CdHg3Ge2Te8 (C2) by DFT-r2SCAN → E_form -0.18 eV per atom
Cd₃B₂O₆ (P1̄), neutral Cd vacancy defect (VCd) (site 3 of 3), 44-atom supercell, elemental reference states by BEEF-vdW (remark: doubtful: it includes the strain energy of another functional's geometry) → defect formation energy 4.82 eV
Ca₂PdH₄ (I4/mmm) by vdW-DF-cx → computed min. direct gap 0.802 eV
CoCl3 (R-3), sheet, 1 layer by r2SCAN+rVV10 → hole effective mass (harmonic mean over directions) 4.201 m0
Mg6AgAl (I4/mmm), (100) surface, 6.7 Å film by SG4 → electron work function 3.58 eV
Co₂Pt₃Mn₄ (C2/m) by MACE-MPA-0 (machine-learned potential) → E_form -0.13 eV per atom
Ta₄Pt (I4/m), neutral Pt vacancy defect (VPt), cell size N_atoms = 25 by HSEsol → D(E) averaged from about 0.4 eV below to about 0.4 eV above E_F 0.610 states/eV per atom
TiPdSi (Pnma), Zr substituting for Ti (ZrTi), sublattice concentration 1/8 by DFT (LDA) (remark: doubtful: it includes the strain energy of another functional's geometry) → ΔE_sub -0.35 eV
VWSiC₃ (Cm) by PET-OMAD-S (machine-learned potential) → volume per atom 11.4 Å^3/atom
Mg3Zn4CdS2Se2Te4 (P1) by DFT-PBEsol → volume per atom 26.3 Å^3/atom
K₃NaAg₂As₂ (Pm), Cs substituting for K (CsK) (next to 4 Ag, 4 As, 4 K and 3 Na), sublattice concentration 1/12 by DFT-HSE06 → computed widest gap in the density of states around E_F 1.451 eV, computed E_LUMO − E_HOMO 1.451 eV
ScPd₅Si (P4/mmm) by DFT-PBEsol → D(E) averaged from about 0.4 eV below to about 0.4 eV above E_F 0.225 states/eV per atom
TiP2O6F2 (P-3m1), sheet, 2 layers by r2SCAN+D3(BJ) → hole effective mass (harmonic mean over directions) 1.300 m0
CoPtNiAl (R3m) by PBEsol+DMFT → largest screened d-shell local moment in the paramagnetic phase 0.547 μB, largest instantaneous d-shell magnetic moment 1.487 μB, quasiparticle mass enhancement 1.914
chalcopyrite CuGaTe₂ (I4̄2d), Ge substituting for Ga (GeGa), sublattice concentration 1/8 by PBEsol+D3 (remark: doubtful: it includes the strain energy of another functional's geometry) → ΔE_sub 1.22 eV
CuGa₂Te₄, (101) surface slab, about 10 Å thick, orientation given in the ordered crystal's axes, with selenium in place of the outermost tellurium by DFT-PBEsol → average nearest-neighbor distance ⟨d_NN⟩ 2.474 Å, vertical distance between the top and bottom atoms 8.847 Å, minimum distance d_min from a substitution site to any atom in the rest of the slab 2.295 Å
Pd₂AgSn₄ (R3̄m), As substituting for Sn (AsSn) (10-fold site), sublattice concentration 1/16 by DFT-HSE06 → ΔE_sub 0.39 eV
(101̄0) Ga₆P₅As surface (P31m), 5.8 Å thick film by DFT-r2SCAN → ionisation energy 5.81 eV
YZn₃N₃ (P6₃/mmc), Si substituting for N (SiN) (6-fold site), dopant: Si, 16.7% by TM (remark: doubtful) → net spin magnetisation per cell 0.115 μB, maximum spin magnetic moment on a single atom 0.029 μB
Mn2Co21B6 (Fm-3m), Zn substituting for Co (3-fold site), 1 in 21 by r2SCAN+rVV10 → D(E) averaged from about 0.4 eV below to about 0.4 eV above E_F 0.833 states/eV per atom, spin polarisation in the vicinity of the Fermi level -52.88 %, net spin magnetisation per cell 35.89 μB, maximum spin magnetic moment on a single atom 3.641 μB
In4AlAsSb4 (Imm2) by DFT-PBEsol → volume per atom 32.1 Å^3/atom
(100) GeSi₂ surface (P2₁/m), 11.0 Å film with H-terminated surfaces by DFT-HSE06 → computed band-gap energy 1.78 eV
(100) Fr₂TaOCl₅ surface (I4mm), 10.6 Å thick film by DFT-HSE06 → average nearest-neighbor distance ⟨d_NN⟩ 2.542 Å, geometric slab thickness excluding atomic radii 10.51 Å, minimum atomic pair distance r_min 1.730 Å
(100) MgPdGa surface (I4mm), 4.9 Å thick film by DFT-r2SCAN → average nearest-neighbor distance ⟨d_NN⟩ 2.679 Å, geometric slab thickness excluding atomic radii 3.470 Å, minimum atomic pair distance r_min 2.571 Å
Cd₄Zn₂Se₅Te (Cm), neutral Zn vacancy defect (VZn) (next to 3 Se and 1 Te), 36-atom supercell, elemental reference states by DFT-PBEsol → defect formation energy 2.96 eV
Pd₉Cu₂Bi (P4/mmm), Pt substituting for Pd (PtPd) (site 2 of 4), sublattice concentration 1/18 by DFT-r2SCAN → cell length a 3.973 Å, c 11.54 Å, mean distance between the dopant and its 12 nearest neighbours 2.728 Å, atomic volume change ΔΩ/Ω_0 0.074 %
InGa₂Al₅N₈ (P3m1) by DFT-HSE06 → computed widest gap in the density of states around E_F 2.727 eV, computed E_LUMO − E_HOMO 2.727 eV
Co5Cu2 (Immm), (100) surface, 6.2 Å film by DFT-r2SCAN (remark: doubtful) → spin polarisation in the vicinity of the Fermi level -63.58 %
Y₅Ir₂, (001) surface slab, ≈7 Å thick, Ir → Ru substitution at the outermost Ir sites by DFT-HSE06 → computed band-gap energy 0.00 eV
In2GaAlTe4 (C2) by PET-OMat-S (machine-learned potential) → lowest zone-centre optic mode frequency (negative when imaginary) 16.61 cm^-1
CsAlH2 (Cmcm), neutral Cs vacancy, 64-atom cell by PBEsol+D3(BJ) → computed widest gap in the density of states around E_F 0.926 eV, computed E_LUMO − E_HOMO 0.000 eV
TiV₄W (F4̄3m), Cr substituting for W (Cr_W), sublattice concentration 1/4 by BLYP → D(E) averaged from about 0.4 eV below to about 0.4 eV above E_F 1.368 states/eV per atom